Compound  Space group  Functional  Remark  Theoretical E_gap [eV]  experiment
orthorhombic BeSiO3  Aem2  DD-RSH-CAM  -  10.34  -
SrBi4Nb2O11Te  Pmc21  HSE06  -  0.95  -
rhombohedral Mg8Se2S13  R3  HSE06  -  3.12  -
orthorhombic GeSb2O5  Cmc21  r2SCANh  -  3.61  -
rhombohedral BiFeO3  -  r2SCAN+U  -  2.58  -
orthorhombic SrDyAuTe3  Pnma  r2SCAN+rVV10  4f levels left out  0.88  -
tetragonal LiLuMo2O8  I-4  HSE06  -  4.62  LiLuMo2O8 (scheelite-type, I41/a): band gap 3.58 eV
tetragonal Co2Al3  I4/mmm  r2SCAN  -  0.00  -